Compound & Case & Method & Remark & ¹⁷O QCC (C_Q) [MHz] \\
\hline
a-InGaZnO$_{4}$ at a low density of 5.24 g/cm³ & O atom (bonded to 2 In and 1 Ga at 1.89 to 2.10 Å), non-defective cell, melt-quench realization 3 & LAK on r2SCAN geometries & such values missed their lab check; a learned potential made the glass & 4.94 \\